Compound; Symmetry; Theory; Result
AgCd3(CO3)4; C2; DFT (r2SCAN); "minimum C–O interatomic distance 1.27 Å; minimum Cd–O interatomic distance 2.23 Å; minimum Ag–O interatomic distance 2.35 Å"
IrNi2Y2; C2/c, no. 15; DFT (r2SCAN); product of resistivity and electron mean free path along the least favourable axis 28.5 ×10⁻¹⁶ Ω m²
Ru2Mg3Y4; P2/m, no. 10; DFT (r2SCAN); "average Bader volume per Y atom 20.5 Å³; average Bader volume per Mg atom 23.4 Å³; average Bader volume per Ru atom 36.7 Å³"
RbAgTcF6; P-31c; DFT (r2SCAN); average volume per atom 16 Å³/atom
Ag2PbGeS4; Ama2; DFT (r2SCAN); VB1–VB2 splitting 0.00 eV
SrAgInSn2; I-4m2; DFT (r2SCAN); "wavelength of the dip in R(λ) 460 nm; reflectance at the local minimum of the reflection spectrum 54 %"
CsCrGeTe3; P21/m; r2SCAN+rVV10; "energy separation between the spin-up and spin-down valence band maxima 0.10 eV; E_CBM(opposite spin) − E_CBM 0.32 eV"
Ba2Pt6AsP; R-3m; DFT (r2SCAN); "unscreened Drude plasma frequency ħω_p 3.11 eV; lowest unscreened intraband plasma energy over electric-field directions 2.18 eV; first (lowest) plasmon energy 11.67 eV; solar absorptance αs (opaque) 47 %; visible transmittance T_vis at a film thickness of 10 nm 29 %; spectral extent of optical hyperbolicity 0.00 eV"
CoAs; Pnma; DFT (r2SCAN); average imaginary part of the interband relative permittivity (800–2500 nm) 25
Zn12CuTi3; P4/mmm, no. 123; DFT (r2SCAN); bulk modulus B0 113 GPa
Sn2Au2LaBa; P-3m1, no. 164; DFT (r2SCAN); "reflectance at 450 nm 36 %; reflectance at 550 nm 38 %; reflectance at 633 nm 50 %; reflectance at 650 nm 52 %"
Cs2HfBi2; Ibam; r2SCAN+rVV10; conduction-band effective mass 2.30 m₀